Simulation summary

the aqueous reaction HF + SiF(NH2)3 → NH3 + SiF2(NH2)2, undissociated molecules at 1 mol/L in pure water, no explicit solvent | ωB97M-V/C-PCM//B3LYP-D4 (remark: checked against only a few measurements) | ΔG at 25 °C -86.8 kJ mol⁻¹
rutile TiO2 with 1 Be substituting for Ti and 1 Be interstitial per 8 formula units, lowest arrangement found, stress-free, space group P1 | r2SCAN+rVV10 (remark: not checked against measurements; the rutile cell is partly reconstructed) | effective coordination number of Be 3.8 | largest oxygen shift from the ideal position 0.31 Å
RuCl2(CO)* → RuCl(CO)* + Cl* on the Al-terminated RuAl(100) surface | harmonic transition-state theory on optB88-vdW//rev-vdW-DF2 (remark: the same calculation in rev-vdW-DF2 missed its lab check on barriers) | log10 k_f(200 °C) in s⁻¹ 11.4 | log10 k_f(300 °C) in s⁻¹ 11.6 | log10 k_f(400 °C) in s⁻¹ 11.8 | log10 of the reverse rate constant in s⁻¹ at 300 °C, per site at unit coverages 8.6
adsorbed CH3C on Al/Ir-terminated IrAl(110) | r2SCAN+rVV10//rev-vdW-DF2 (remark: the same calculation in rev-vdW-DF2 missed its lab check) | ΔE_f [CH4(g)/H2(g) reference] 1.77 eV
gallium(III) phosphide (GaP), gallium-site sodium (Na_Ga), charge -2 | DFT-PBEsol (remark: its small supercell probably lowers the symmetry) | d_Na–P (4 nearest P) 2.53 Å | harmonic sodium–phosphorus stretch constant for the 4 closest phosphorus atoms 4.6 eV/Å²
alpha-quartz silicon dioxide in P3221, potassium–germanium complex (K_i–Ge_Si), charge +1, atom: Ge with 4 O at 1.72 to 1.76 Å, part of the defect | DFT-r2SCAN | net Bader charge on Ge in the ground state 2.56 e
zinc-blende AlAs in F-43m, C on Al's site, charge +1, no free-carrier scattering, 1e20 defects/cm³ | HSE06 (partly with r2SCAN force constants) + T-matrix and Boltzmann transport (remark: the same calculation in r2SCAN missed its lab check on dopants that give free carriers; the defect's scattering is probably a little low) | mean phonon-defect scattering rate τ⁻¹ at 0.5 THz from the force-constant perturbation V_K alone 0.0057 ns⁻¹ | mean phonon-defect scattering rate τ⁻¹ at 1 THz from the force-constant perturbation V_K alone 0.13 ns⁻¹ | mean phonon-defect scattering rate τ⁻¹ at 1.5 THz from the force-constant perturbation V_K alone 1.1 ns⁻¹ | mean phonon-defect scattering rate τ⁻¹ at 2 THz from the force-constant perturbation V_K alone 7.3 ns⁻¹ | mean phonon-defect scattering rate τ⁻¹ at 3 THz from the force-constant perturbation V_K alone 69 ns⁻¹ | mean phonon-defect scattering rate τ⁻¹ at 4 THz from the force-constant perturbation V_K alone 91 ns⁻¹
amorphous GaZnO_x (Ga/Zn = 1/5), O atom (bonded to 4 Zn; 3.06 Å from the defect) at interstitial H (charge -1; as a hydroxyl; nearest metals Zn at 2.2 Å, Ga at 2.3 Å, Zn at 2.5 Å, Zn at 2.6 Å and Zn at 2.7 Å) | DFT-r2SCAN (remark: not checked against measurements; a learned potential made the glass; metals trap two of the electrons, and in HSE06 such forms are almost never as stable as charge +1; includes a lasting rearrangement of the glass; without the cell's charged background, about 0.2 eV higher per unit of positive charge; with the core hole its sign may differ) | O 1s binding energy shift in the initial-state approximation, relative to the O mean in the pristine film -0.16 eV | change in the atom's initial-state O 1s binding energy on introducing the defect -0.14 eV
aqueous-phase W–O bond scission in the WO3 cluster model WO2(OH)-OWO2OH by CH3COOH, 3 further explicit waters, etchant at 1 mol/L, a path on which the metal first binds the new group | r2SCAN-D4/SMD//B3LYP-D4 (remark: this method missed its lab check; no saddle was found, so a constrained structure stands in for it; includes the metal's uptake of water; the metal may hold too few waters; forms with a further bridge, which can be much lower, were left out) | TS3 free energy vs. free reactants (W-O bond rupture, 25 °C) 11.1 kJ mol⁻¹
pristine Mo(110), Ti atom (in Cl3Ti; bonded to 3 Cl, and to 3 Mo of the surface) of the adsorbed product of the step TiCl4 → TiCl3* + Cl*, coverage 0.89 per nm² | PBEsol ΔSCF on r2SCAN+rVV10 geometries (remark: its lab check passed, but had no case like this; its calibration, in a metal, may not carry over; the product may have lower forms; less sure for a transition metal in a compound) | BE(Ti 2p3/2) relative to the Fermi edge with single-line experimental calibration 454.11 eV
β-gallia, gallium-site gold (Au_Ga), in its lowest form at each charge | DFT-HSE06 (remark: not checked against measurements) | P_min (q = 0), lowest principal value of the elastic dipole tensor P_ij (P > 0 for expansion) 5.3 eV | intermediate eigenvalue of the elastic dipole tensor in charge state 0 (positive for lattice expansion) 7.1 eV | largest eigenvalue of the defect force-dipole tensor at charge 0 (positive when the defect expands the lattice) 18.3 eV
bare Pt(111) surface, one impact of a neutral 4 eV Xe atom, incident at 45° from the normal, on a line that passes 1.17 Å from Pt at the top and 1.94 Å from Pt at the top, slab at 0 K, at the moment of the greatest force on the projectile | r2SCAN+rVV10 on r2SCAN geometries (remark: not checked against measurements; one trajectory, not a mean) | potential energy relative to the slab at rest and the projectile at infinity 1.49 eV